Simulation summary

Mg3TaPd4(110) slab (P4/mmm), 4.1 Å thick film by hybrid DFT (HSE06) (remark: doubtful) -> density of states within about 0.2 eV of the Fermi level 0.539 states/eV per atom
Hf2MnB2 (P4/mbm) by DFT (PBEsol) -> density of states within about 0.2 eV of the Fermi level 0.349 states/eV per atom, shear modulus (Hill average) 163.9 GPa, Young's modulus (Hill average) 394.8 GPa, elastic constant C11 394.3 GPa, elastic constant C12 141.7 GPa, elastic constant C13 129.5 GPa
Cr3C2 (Cmcm) by DFT-LDA -> density of states within about 0.2 eV of the Fermi level 0.724 states/eV per atom
V5Sn(100) slab (Cmmm), 6.5 Å thick film by DFT-LDA -> density of states within about 0.2 eV of the Fermi level 1.334 states/eV per atom